At the r2SCAN+rVV10 shifted to the HSE06 gap level, triclinic C18H15ClN2 (space group P-1) shows an Abbe no. of 8.7.
According to r2SCAN+rVV10 shifted to the HSE06 gap, C13H8Br3NO (space group P-1) has an Abbe no. of 6.1.
At the r2SCAN+rVV10 shifted to the HSE06 gap level, triclinic C19H16ClNO (space group P-1) shows an Abbe no. of 5.7.
According to r2SCAN+rVV10 shifted to the HSE06 gap, triclinic C12H8O4N2 (space group P-1) has an Abbe no. of 13.
At the r2SCAN+rVV10 shifted to the HSE06 gap level, triclinic C26H6F10N2 (space group P-1) shows an Abbe no. of 9.5.
At the r2SCAN+rVV10 shifted to the HSE06 gap level, triclinic (C6H12N10)Cl2 (space group P-1) shows an Abbe no. of 8.2.
According to r2SCAN+rVV10 shifted to the HSE06 gap, C14H14N2S3 (space group P-1) has an Abbe no. of 7.0.
According to r2SCAN+rVV10 shifted to the HSE06 gap, triclinic C16H15N3O2S (space group P-1) has an Abbe no. of 5.5.